{"formula": "Sc4SiCSb", "sg": "#63", "xc": "r²SCAN", "maximum ρλ over the transport axes [×10⁻¹⁶ Ω m²]": 27.8}
{"formula": "SrRh4As2", "sg": "#136", "xc": "r²SCAN", "maximum ρλ over the transport axes [×10⁻¹⁶ Ω m²]": 27.7}
{"formula": "YPd4Au3", "sg": "#51", "xc": "r²SCAN", "maximum ρλ over the transport axes [×10⁻¹⁶ Ω m²]": 33.9}
{"formula": "Cu2PS3", "sg": "#44", "xc": "r²SCAN", "maximum ρλ over the transport axes [×10⁻¹⁶ Ω m²]": 268}
{"formula": "Au4GeP10", "sg": "#160", "xc": "r²SCAN", "maximum ρλ over the transport axes [×10⁻¹⁶ Ω m²]": 85.3}
{"formula": "TiCo6Si6", "sg": "#191", "xc": "r²SCAN", "maximum ρλ over the transport axes [×10⁻¹⁶ Ω m²]": 40.2, "transport spin polarization [%]": -3}
{"formula": "Hf2V4Cu3C3", "sg": "#15", "xc": "r²SCAN", "maximum ρλ over the transport axes [×10⁻¹⁶ Ω m²]": 18.9}
{"formula": "Sr6RhPt", "sg": "P-31c", "xc": "r²SCAN", "maximum ρλ over the transport axes [×10⁻¹⁶ Ω m²]": 48.1}